Calculations on the reaction Ti-O + H2 → Ti-H + H-O of one molecule with one Ti-O bond in glassy TiO2 (at one 2.22 Å bond picked as typical, with the attacked Ti bonded to 6 O, and the leaving O to 4 Ti at angles of 101°, 109° and 141° to the bond, before the molecule comes) with r²SCAN+rVV10 (remark: a learned potential made the glass) yield a net atomic charge on the attacked Ti (Bader) of 2.27 e and a Bader charge of the leaving oxygen of -1.22 e.